First-principles data

We ran r²SCAN on an As–P defect pair (As<sub>Te</sub>–P<sub>Te</sub>) in cubic cadmium telluride (charge state +2) (remark: such values missed their lab check, which had only other elements) and found that its Cd 3d binding energy shift relative to defect-free bulk in the initial-state approximation (single atom 2.4 Å from the defect centre) is 0.69 eV, its initial-state Cd 3d core-level binding-energy shift relative to the perfect crystal (single atom 3.2 Å from the defect center, lower value of the 2 inequivalent sites at that distance) is 0.29 eV, its initial-state chemical shift of the cadmium 3d binding energy, referenced to the perfect lattice, for the atom with the higher value of 2 distinct kinds lying 3.2 Å from the centre of the defect is 0.41 eV, its Te 3d binding energy shift relative to defect-free bulk in the initial-state approximation (single atom 3.5 Å from the defect centre) is 0.77 eV, its Cd 3d binding energy shift relative to defect-free bulk in the initial-state approximation (single atom 3.5 Å from the defect centre) is 0.44 eV and its Cd 3d binding energy shift relative to defect-free bulk in the initial-state approximation (single atom 3.6 Å from the defect centre) is 0.67 eV.